MS2 gives a film with its surfaces parallel to the (111) planes of cobalt (ca. 8 Å thick, outermost cobalt exchanged for rhodium) a net magnetization of 1.35 μB per atom.

DFT-PBE predicts that the (1 1 0) surface of B2 TiZn (Pm-3m, #221) (film 6.6 angstroms in thickness) (remark: doubtful: it includes the strain energy of another functional's geometry) has a surface formation energy of 2.14 J m⁻².

PET-OMat-S (machine-learned potential) predicts that the (0 1 0) surface of TaNbW2Si8 (Cmm2, #35) (film 4.0 angstroms in thickness) has a surface formation energy of 2.07 J m⁻².

optB88-vdW predicts that the (110) surface of Pd (Fm-3m) (12.3 Å film) has an electronic density of states near the Fermi level (within about 0.2 eV) of 2.213 states/eV per atom.